Formula, Space group, Case, Functional, Remark, Result
B2 CoAl, Pm-3m, "Mo substituting for Co, 1 in 16", DFT-r2SCAN, -, N(E) within ~0.4 eV of EF 0.446 states/eV per atom
rhombohedral Hf1 N5 V2 Zr2, R-3m, -, DFT-PBEsol, not the ground state; doubtful, N(E) within ~0.4 eV of EF 0.572 states/eV per atom
trigonal In3 Ni2, P-3m1, "Y_In defect (6-fold site), doped with 16.7% yttrium", TM, -, N(E) within ~0.4 eV of EF 0.419 states/eV per atom
cubic Ni4 Sn1 U1, F-43m, "Ni_Sn^{0} defect, 24-atom host supercell", DFT (LDA), -, N(E) within ~0.4 eV of EF 1.592 states/eV per atom; maximum atom-resolved spin moment 0.011 Bohr magnetons
ScW2Al4, I4/mmm, "In substituting for Al, 1 in 16", DFT-r2SCAN, -, N(E) within ~0.4 eV of EF 0.434 states/eV per atom
ZrNi3Ge2, P63/mmc, "neutral Zr-on-Ni antisite (7-fold site), 36-atom cell", DFT-HSE06, -, N(E) within ~0.4 eV of EF 0.408 states/eV per atom
Ni3AgAl4, P4/mmm, "Fe substituting for Ni (site 1 of 2), 1 in 12", DFT-r2SCAN, -, N(E) within ~0.4 eV of EF 0.341 states/eV per atom; spin polarisation in the vicinity of the Fermi level 1.44 %; net magnetic moment of the simulation cell (spin only) 1.675 Bohr magnetons; maximum atom-resolved spin moment 1.583 Bohr magnetons
trigonal Mo1 Se3 Te1 Zr1, P3m1, "P_Se defect (site 3 of 3), 1 out of 12", rVV10, -, N(E) within ~0.4 eV of EF 0.415 states/eV per atom
monoclinic As2 In1 Pd7 Sb2, C2/m, "V_Pd^{0} defect (6-fold site), 48-atom host supercell", HISS, -, N(E) within ~0.4 eV of EF 0.250 states/eV per atom
LaRh4Sn6, I-42m, "In substituting for Sn (site 1 of 2), 1 in 18", rev-vdW-DF2, -, N(E) within ~0.4 eV of EF 0.412 states/eV per atom
orthorhombic Co1 Ge1 Ti1, Pnma, "Al_Ge defect, 1 out of 8", DFT (LDA), -, N(E) within ~0.4 eV of EF 0.759 states/eV per atom
monoclinic ordered PdSe0.5S1.5, P21, -, r2SCAN+rVV10, -, N(E) within ~0.4 eV of EF 0.188 states/eV per atom
Bi2Te3-type indium(III) telluride, -, -, HSE06+D3(BJ), -, N(E) within ~0.4 eV of EF 0.193 states/eV per atom
L12 NbIr3, -, -, DFT-HSE06, -, N(E) within ~0.4 eV of EF 0.262 states/eV per atom
RuCu3Al6, P3m1, "Cd substituting for Al (site 1 of 6), 1 in 18", DFT-HSE06, -, N(E) within ~0.4 eV of EF 0.185 states/eV per atom
tetragonal Cu1 Ni1 V2, P4/mmm, "neutral vanadium-on-nickel antisite, 36-atom host supercell", DFT-r2SCAN, -, N(E) within ~0.4 eV of EF 1.036 states/eV per atom
tetragonal Al9 Cu2 Ir1, P4/mmm, "V_Cu^{0} defect, 48-atom host supercell", r2SCAN-L, -, N(E) within ~0.4 eV of EF 0.335 states/eV per atom
Fe3Al2Si, P-3m1, "Ru substituting for Fe (8-fold site), 1 in 27", DFT-PBEsol, -, N(E) within ~0.4 eV of EF 0.903 states/eV per atom; spin polarisation in the vicinity of the Fermi level -29.26 %; net magnetic moment of the simulation cell (spin only) 8.266 Bohr magnetons; maximum atom-resolved spin moment 0.451 Bohr magnetons
hexagonal As2 Au1 Ba2 Cu1, P-6m2, "Pb_Cu defect, 1 out of 4", DFT-HSE06, -, N(E) within ~0.4 eV of EF 0.159 states/eV per atom
trigonal As1 In3 N2, P3m1, "S_N defect (site 1 of 2), 1 out of 8", DFT-HSE06, -, N(E) within ~0.4 eV of EF 0.103 states/eV per atom
cubic Ag1 Cu4 Sn1, F-43m, "Ag_Cu^{0} defect, 24-atom host supercell", DFT-r2SCAN, -, N(E) within ~0.4 eV of EF 0.354 states/eV per atom
Ni6Co8AlRu, I4/mmm, -, DFT-r2SCAN, -, N(E) within ~0.4 eV of EF 0.936 states/eV per atom; spin polarisation in the vicinity of the Fermi level -62.72 %; maximum atom-resolved spin moment 1.892 Bohr magnetons
tetragonal Ga1 Ru1, P4/mmm, "ε_biaxial = -1.5%, strain plane (001)", HSE12s, -, N(E) within ~0.4 eV of EF 0.606 states/eV per atom
tetragonal O4 V1 W1, I41md, -, DFT-r2SCAN, -, N(E) within ~0.4 eV of EF 0.357 states/eV per atom
orthorhombic Bi2 Co1 Hf1 Sc3 Zr2, Amm2, -, DFT-PBEsol, -, N(E) within ~0.4 eV of EF 0.903 states/eV per atom; excess enthalpy over a mechanical mixture of Amm2 Hf4Zr2CoBi2 and Amm2 Zr2Sc4CoBi2 40.97 meV/atom
cubic As1 Mn1 Ru2, Fm-3m, -, DFT-r2SCAN, -, N(E) within ~0.4 eV of EF 0.515 states/eV per atom; spin polarisation in the vicinity of the Fermi level 88.95 %; maximum atom-resolved spin moment 3.654 Bohr magnetons
tetragonal Fe1 Mn4 Ni15, P4/mmm, -, DFT-PBEsol, -, N(E) within ~0.4 eV of EF 1.009 states/eV per atom; spin polarisation in the vicinity of the Fermi level 6.02 %; isotropic shear modulus μ (Hill approximation) 110.2 GPa; Young's modulus (Voigt–Reuss–Hill average) 281.3 GPa; elastic stiffness c11 299.1 GPa; elastic stiffness c12 166.4 GPa
Ta2MoVS8, Pmm2, -, optB86b-vdW, -, N(E) within ~0.4 eV of EF 0.496 states/eV per atom; spin polarisation in the vicinity of the Fermi level -7.29 %; maximum atom-resolved spin moment 0.932 Bohr magnetons
SrPdZnGe2, I-4m2, -, HISS, -, N(E) within ~0.4 eV of EF 0.254 states/eV per atom
tetragonal Ag3 Se4 Sn1, I-42m, -, DFT-r2SCAN, -, N(E) within ~0.4 eV of EF 0.540 states/eV per atom
cubic Ge3 Pu1, Pm-3m, -, optB86b-vdW, not the ground state, N(E) within ~0.4 eV of EF 1.543 states/eV per atom; spin polarisation in the vicinity of the Fermi level 61.44 %; maximum atom-resolved spin moment 4.836 Bohr magnetons
theta-Al2Cu, -, "V_Cu^{0} defect, 24-atom host supercell", DFT-r2SCAN, -, N(E) within ~0.4 eV of EF 0.342 states/eV per atom